An O atom (bonded to 2 In and 2 Zn; 3.68 Å from the defect) at interstitial H (charge -1; as a hydroxyl; nearest metals Zn at 2.2 Å, In at 2.4 Å, Zn at 2.4 Å, Zn at 2.7 Å and Zn at 3.0 Å) in amorphous mixed oxide of indium, gallium and zinc in the atomic proportions 1:1:2 was studied in r²SCAN (remark: not checked against measurements; a learned potential made the glass; it may ionize in a larger cell; metals trap two of the electrons, and in HSE06 such forms are almost never as stable as charge +1; without the cell's charged background, about 0.2 eV higher per unit of positive charge; with the core hole its sign may differ), where its initial-state ΔBE(O 1s) vs. the O mean in the defect-free film equals 0.10 eV and its change in the atom's initial-state O 1s binding energy on introducing the defect equals -0.21 eV. Within r²SCAN, an O atom (bonded to 2 In and 1 Ga; 3.67 Å from the defect) at interstitial H (charge -1; as a hydroxyl; nearest metals Ga at 2.6 Å, Ga at 2.7 Å, In at 2.9 Å, Ga at 3.0 Å and Ga at 3.4 Å) in InGaZnO4 with an amorphous structure (remark: not checked against measurements; a learned potential made the glass; metals trap two of the electrons, and in HSE06 such forms are almost never as stable as charge +1; includes a lasting rearrangement of the glass; without the cell's charged background, about 0.2 eV higher per unit of positive charge; with the core hole its sign may differ) is found to have an initial-state ΔBE(O 1s) vs. the O mean in the defect-free film of -0.36 eV and a change in the atom's initial-state O 1s binding energy on introducing the defect of 0.03 eV.